ordered ZnS0.25Se0.75 (P3m1) was studied in GW (G0W0@PBEsol), where its calculated bandgap energy equals 2.31 eV.